Q: What does r2SCAN give for the Y-Pt-Ga compound YPtGa [Pnma]?
A: The average Bader charge of Y is 1.76 e, the average Bader charge of Pt is -1.82 e and the average Bader charge of Ga is 0.07 e.

Q: What does r2SCAN+rVV10 shifted to the HSE06 gap give for Bi4SiSe7 [P-3m1]?
A: The long-wavelength index of refraction is 4.43, the high-frequency dielectric constant is 19.6, the real part of the complex refractive index at 589 nm is 5.64, the static electronic birefringence is 0.214, the optical anisotropy Δn (589 nm) is 0.230 and the direct absorption onset at α = 1 μm⁻¹ is 1.22 eV.

Q: What does r2SCAN+rVV10 give for Ba8AuSb5 (barium gold antimonide) [I-4]?
A: The ΔE_f is -1.26 eV per atom.

Q: What does r2SCAN give for CsCu3MnSe4 (cesium copper manganese selenide) [P21/m]?
A: The resistivity × MFP, worst axis is 210 ×10⁻¹⁶ Ω m² and the transport spin polarization is 99 %.

Task: estimate the r2SCAN result for the Ti-Ta-Mo compound Ti2Ta2Mo [C2/m].
Answer: N(E_F) with SOC 1.13 per eV per atom

Task: estimate the r2SCAN result for the Nb-Rh-Pt compound NbRh2Pt [P4/mmm].
Answer: resistivity × MFP, worst axis 10.9 ×10⁻¹⁶ Ω m²

Experiment gives Fe3O2(BO3) (paigeite, Pbam) a density of 4.7 g/cm³.
Q: What does r2SCAN+U give for Fe3O2(BO3) [Pnma]?
A: The E_hull is 0.0 meV per atom and the crystal density is 4.76 g/cc.

Q: What does r2SCAN+rVV10 give for C16H10N4 [P-1]?
A: The valence-band hole effective mass at an angle of 6° to a is 1.6 m₀, the hole effective mass m_h* at 9° from [010] is 13 m₀ and the m* of holes at 5° from the normal to (001) is 33 m₀.

Q: What does r2SCAN give for VMo2B2 (vanadium molybdenum boride) [P4/mbm]?
A: The C11 is 591 GPa, the C12 is 152 GPa, the C13 is 175 GPa, the C33 is 574 GPa, the C44 is 221 GPa and the C66 is 182 GPa.

Q: What does r2SCAN give for Y3Zn9In2 [Immm]?
A: The In 5p PDOS per atom integrated over occupied states is 3.2 and the indium 5p band centre (filled states only, Fermi level at zero) is -2.99 eV.

Q: What does r2SCAN give for LaNb3O9 (lanthanum niobium oxide) [P21/m]?
A: The average QTAIM atomic volume of La is 18.0 Å^3, the average QTAIM atomic volume of Nb is 9.1 Å^3 and the average QTAIM atomic volume of O is 13.9 Å^3.

Q: What does r2SCAN+rVV10 give for YbZn2Sb2 (ytterbium zinc antimonide) [P-3m1]?
A: The distance between the nearest zinc and antimony atoms is 2.68 Å and the distance between the nearest ytterbium and antimony atoms is 3.15 Å.

Task: estimate the r2SCAN+U shifted to the HSE06 gap result for FrMgNiF6 [Imma].
Answer: direct absorption onset at α = 1 μm⁻¹ 3.26 eV, calculated blueshift of the absorption onset from the bandgap 0.14 eV, direct absorption onset at α = 10 μm⁻¹ 5.24 eV, direct-transition absorption coefficient α(589 nm) 0.00 per μm and photovoltaic efficiency limit of a 0.5 μm film from direct optical transitions 1.2 %

Q: What does r2SCAN give for TiMnFeSi (titanium manganese iron silicide) [F-43m]?
A: The intensity reflection coefficient at 450 nm is 55 %, the intensity reflection coefficient at 550 nm is 56 %, the intensity reflection coefficient at 633 nm is 54 % and the intensity reflection coefficient at 650 nm is 54 %.

Task: estimate the r2SCAN result for SrAg2SiSe2S2 [C2].
Answer: electron effective mass for density of states calculations 0.27 m₀, effective density of states for electrons at T = 300 K 3.5e+18 per cm³, energy separation to the next conduction band 1.45 eV, effective mass of holes 0.40 m₀, density of states effective mass of holes 0.42 m₀ and effective density of states in the valence band at 300 K 6.8e+18 per cm³

Q: What does r2SCAN give for the Rh-Pd-Zn-In compound RhPdZnIn [Pmmm]?
A: The Rh 4d PDOS per atom integrated over occupied states is 8.6, the rhodium 4d band centre (filled states only, Fermi level at zero) is -2.33 eV, the Pd 4d PDOS per atom integrated over occupied states is 9.4, the palladium 4d band centre (filled states only, Fermi level at zero) is -3.43 eV, the Zn 3d PDOS per atom integrated over occupied states is 10 and the zinc 3d band centre (filled states only, Fermi level at zero) is -7.41 eV.

Q: What does r2SCAN give for the Sc-In-Al compound Sc2InAl [P4/mmm]?
A: The Al 3p PDOS per atom integrated over occupied states is 2.5 and the aluminum 3p band centre (filled states only, Fermi level at zero) is -2.45 eV.

Task: estimate the r2SCAN result for ScRuRh2B [P4/mmm].
Answer: bulk modulus K 219 GPa

Q: What does r2SCAN+rVV10 give for Cs2RbPdO2 (cesium rubidium palladium oxide) [Pnnm]?
A: The magnetic moment is 0.00 μB per atom.

Task: estimate the r2SCAN result for PdPt9Sb2 (palladium platinum antimonide) [P4/mmm].
Answer: intensity reflection coefficient at 450 nm 61 %, intensity reflection coefficient at 550 nm 60 %, intensity reflection coefficient at 633 nm 61 % and intensity reflection coefficient at 650 nm 63 %

Q: What does r2SCAN+rVV10 give for CsPu2Cl5 (cesium plutonium chloride) [Immm]?
A: The ΔE_f is -2.34 eV per atom.

Q: What does r2SCAN+rVV10 shifted to the HSE06 gap give for C15H11NO2S6 [P-1]?
A: The refractive index for 589 nm light polarised at an angle of 52° to the a-axis is 1.80, the refractive index for 589 nm light polarised at an angle of 41° to the a-axis is 2.07 and the principal refractive index at 589 nm (axis inclined 29° to c) is 2.30.

Task: estimate the r2SCAN+rVV10 result for the La-Co-Pt compound La6Co2Pt [P-31m].
Answer: perceptual lightness L* 78, a* value 0.00, b* value -2 and chroma C* 2

Q: What does r2SCAN give for the Ba-Y-Ag compound BaY2Ag3 [P4/mmm]?
A: The width of the hyperbolic region is 0.00 eV and the average interband ε₂ between 800 and 2500 nm is 28.